crystal & space group & system & method & result \\
\hline
monoclinic AgIrCuAl3 & P2/m & - & GGA-PBEsol & mean distance between the silver site and the 10 closest atoms 2.685 Å \\
rhombohedral Mg2Cd3S3Se2 & R3m & -3% biaxial strain parallel to (0001) & r²SCAN & energy difference ΔE with respect to the unstrained lattice 14.01 meV/atom; average in-plane stress (σ_xx + σ_yy)/2 (tensile > 0) -2.977 GPa \\
orthorhombic W2Cr3Mo & Amm2 & - & r²SCAN+rVV10 & density of states N(E) averaged over approximately E_F ± 0.2 eV 0.574 states/eV per atom \\
Sr2MgZn & Cmmm & - & HSE & mean atomic volume 33.8 Å³/atom \\